Calculations on the reaction B-O + HCl → B-Cl + H-O of one molecule with one B-O bond in borosilicate glass with an atomic ratio B:Si = 4:15 (modeled as Si₃₀B₈O₇₂) (for one 1.36 Å bond taken as typical, with O (linking 1 B and 1 Si at 149°) displaced from the attacked B (3-fold coordinated by O)) with r2SCAN on r2SCAN+rVV10 geometries (remark: barely checked against measurements; the glass is a bond-switching model; probably about 0.2 eV too low, to judge by coupled cluster on molecules; the attacked bond doesn't fully break) yield a reaction barrier measured from the free molecule and the empty glass of 1.10 eV and an E_TS − E(lowest state of the molecule beside the bond) of 1.12 eV.

Calculations on the reaction Si-Si + H2 → Si-H + H-Si of one molecule with one Si-Si bond in amorphous hydrogenated silicon-rich nitride (SiN:H) with 13 atomic percent hydrogen (simulation cell Si₅₂N₅₆H₁₆) (at one 2.6 Å bond selected for low transition-state energy, attacked Si coordinated by 2 N and 2 Si, leaving Si by 1 N and 3 Si, its other bonds at 109°, 112° and 126° to the breaking bond) with r2SCAN+rVV10 (remark: barely checked against measurements; the glass is a bond-switching model; other bonds change too; probably about 0.2 eV too low, to judge by coupled cluster on molecules) yield a reaction barrier measured from the free molecule and the empty glass of 1.35 eV and an E_TS − E(lowest state of the molecule beside the bond) of 1.46 eV.

Calculations on the reaction La-O + CH3OH → La-OCH3 + H-O of one molecule with one La-O bond in vitreous La₂Si₂O₇ (mean of representative bonds, n = 2) with r2SCAN on r2SCAN+rVV10 geometries (remark: barely checked against measurements; a learned potential made the glass; probably about 0.2 eV too low, to judge by coupled cluster on molecules; the search is unsure in glasses with a metal; the molecule may have easier ways to react) yield a reaction barrier measured from the free molecule and the empty glass of 2.23 eV.

With PBE0-D3(BJ) on r2SCAN+rVV10 geometries, we obtain for the reaction Si-C + HCl → Si-Cl + H-C of one molecule with one Si-C bond in SiOCN glass (H atomic fraction 11%, model stoichiometry Si₄₀O₄₀N₁₈C₁₀H₁₄) (at a typical Si–C linkage of 1.88 Å, target Si bonded to 2 O and 2 C, leaving C to 2 H and 2 Si, with Si–C–X angles of 106°, 107° and 120°) (remark: barely checked against measurements; the glass is a bond-switching model; probably about 0.2 eV too low, to judge by coupled cluster on molecules) a reaction barrier measured from the free molecule and the empty glass of 1.61 eV and an E_TS − E(lowest state of the molecule beside the bond) of 2.07 eV.

With rev-vdW-DF2//r2SCAN+rVV10, we obtain for the reaction O-H* + MoCl5 → O-MoCl4* + HCl (first ligand exchange) on hydroxylated HfO₂ (monoclinic) (1̄11), 2.3 terminal + 2.3 bridging OH/nm^2 (lateral cell area of 1.31 nm²) (remark: r2SCAN+rVV10 missed its lab check on barriers; a higher saddle may lie on the way; a lower path may exist) a transition-state energy relative to the separated reactants of -1.32 eV and a backward barrier from the adsorbed products of 1.11 eV.

Calculations on the etch step (*O)2SiF2 + F(g) → (*O)SiF3 + *O• (F• breaking the Si-O back bond, from the Si side; once the site has reacted with 1 HF) on (101) surface of α-cristobalite SiO₂ with 4.9 F/nm² (A = 1.63 nm² per surface cell) with ωB97M-V//r2SCAN+rVV10 with a CCSD(T) cluster correction (remark: this method missed its lab check on barriers; a barrierless path may exist; a structure isn't fully relaxed; semilocal DFT tends to lower or remove radicals' barriers) yield a transition-state energy relative to the separated reactants of 0.32 eV.

With r2SCAN+rVV10, we obtain for the reaction Si-OH + HBr → Si-Br + H2O of one molecule with one Si-OH bond in amorphous SiO2 with one OH group to six Si (modelled as Si36O75H6) (lowest found in a search over such bonds) (remark: barely checked against measurements; the glass is a bond-switching model; probably about 0.2 eV too low, to judge by coupled cluster on molecules) a reaction barrier measured from the free molecule and the empty glass of 0.59 eV.

Calculations on the etch step (*Si)2(*SiH)Si(NH2) + HCl(g) → (*Si)2(*SiH)SiCl + NH3(g) (HCl replacing NH2) on Si(100)-2×1 with each dimer capped by one NH₂ and one H and all NH₂ aligned along one side of the row (1.18 nm² slab model) with r2SCAN+rVV10 (remark: this method missed its lab check on barriers; a higher saddle may lie on the way; the saddle covers only a later part of the step) yield a transition-state energy relative to the separated reactants of -0.48 eV.

With rev-vdW-DF2 on r2SCAN+rVV10 geometries, we obtain for the reaction Al-N + NH3 → Al-NH2 + H-N of one molecule with one Al-N bond in amorphous Al3O3N (at one 1.91 Å bond picked as typical, with the attacked Al bonded to 1 O and 3 N, and the leaving N to 4 Al at angles of 87°, 113° and 114° to the bond) (remark: barely checked against measurements; a learned potential made the glass; other bonds change too; probably about 0.2 eV too low, to judge by coupled cluster on molecules; the search is unsure in glasses with a metal; the attacked bond doesn't fully break) a reaction barrier measured from the free molecule and the empty glass of 3.54 eV.

Calculations on the reaction Si-C + HBr → Si-Br + H-C of one molecule with one Si-C bond in amorphous silicon oxycarbide with 9% C and no H (modelled as Si42C10O64) (at one 1.97 Å bond picked for a low product, with the attacked Si bonded to 3 O and 1 C, and the leaving C to 4 Si at angles of 100°, 110° and 111° to the bond) with PBE0-D3(BJ) on r2SCAN+rVV10 geometries (remark: barely checked against measurements; the glass is a bond-switching model; other bonds change too; probably about 0.2 eV too low, to judge by coupled cluster on molecules; the highest of 2 saddles; a higher saddle may lie on the way) yield a reaction barrier measured from the free molecule and the empty glass of 1.31 eV and an E_TS − E(lowest state of the molecule beside the bond) of 1.79 eV.

Calculations on the reaction Hf-O + H2 → Hf-H + H-O of one molecule with one Hf-O bond in vitreous Hf₂Si₂O₅N₂ (at one 2.11 Å bond picked for a low product, with the attacked Hf bonded to 4 O and 2 N, and the leaving O to 3 Hf at angles of 91° and 122° to the bond) with r2SCAN on r2SCAN+rVV10 geometries (remark: barely checked against measurements; a learned potential made the glass; probably about 0.2 eV too low, to judge by coupled cluster on molecules; the search is unsure in glasses with a metal) yield a reaction barrier measured from the free molecule and the empty glass of 1.45 eV and an E_TS − E(lowest state of the molecule beside the bond) of 0.50 eV.

Calculations on the etch step (*N)SiF3 + HF(g) + HF(g) → *NH + HF(g) + SiF4(g) (HF breaking the last Si-N back bond, with a second HF as the proton's relay; once the site has reacted with 2 HF; the site also has a dative bond) on β-Si₃N₄(0001) with 6.0 × 10^14 cm⁻² NH₂ and 6.0 × 10^14 cm⁻² NH (A = 1.50 nm² per surface cell) with RPBE//r2SCAN+rVV10 (remark: r2SCAN+rVV10 missed its lab check on barriers; a higher saddle may lie on the way; a lower path may exist; the reference surface relaxed to a lower form; the saddle covers only a later part of the step) yield a transition-state energy relative to the separated reactants of 1.05 eV.

With HSE06-D3(BJ)//r2SCAN+rVV10, we obtain for the reaction NH2(g) + H* → NH3(g) (abstraction by a radical) at a surface N adatom on H-passivated InN(0001) (2×2) surface with N adatoms (lateral cell area of 1.30 nm²) (remark: r2SCAN+rVV10 missed its lab check on barriers) a transition-state energy relative to the separated reactants of -0.92 eV and a backward barrier from the adsorbed products of 0.04 eV.

With r2SCAN+rVV10, we obtain for the reaction Ge-S + HBr → Ge-Br + H-S of one molecule with one Ge-S bond in vitreous GeS₂ (site selected as typical, Ge–S distance 2.21 Å, first shell of 4 S for the attacked Ge and 2 Ge for the leaving S, Ge–S–Ge = 98°) (remark: barely checked against measurements; a learned potential made the glass; probably about 0.2 eV too low, to judge by coupled cluster on molecules; leaves out any barrier to the bond's final parting) a reaction barrier measured from the free molecule and the empty glass of 1.10 eV and an E_TS − E(lowest state of the molecule beside the bond) of 0.70 eV.

With r2SCAN+rVV10, we obtain for the reaction Si-O + HBr → Si-Br + H-O of one molecule with one Si-O bond in vitreous HfSiO₄ (attack at Si 4-fold coordinated by O, leaving O 2-fold coordinated by Si with a 130° bond angle, one 1.6 Å bond chosen for low TS and product energies) (remark: barely checked against measurements; a learned potential made the glass; other bonds change too; probably about 0.2 eV too low, to judge by coupled cluster on molecules; the search is unsure in glasses with a metal; the highest of 2 saddles; the attacked bond doesn't fully break; a higher saddle may lie on the way) a reaction barrier measured from the free molecule and the empty glass of 0.48 eV.

Calculations on the reaction Si-O + HCl → Si-Cl + H-O of one molecule with one Si-O bond in amorphous Si4O5N2 (at one 1.64 Å bond picked as typical, with the attacked Si bonded to 3 O and 1 N, and the leaving O to 2 Si at an angle of 117° to the bond) with rev-vdW-DF2 on r2SCAN+rVV10 geometries (remark: barely checked against measurements; a learned potential made the glass; probably about 0.2 eV too low, to judge by coupled cluster on molecules) yield a reaction barrier measured from the free molecule and the empty glass of 1.83 eV and an E_TS − E(lowest state of the molecule beside the bond) of 0.84 eV.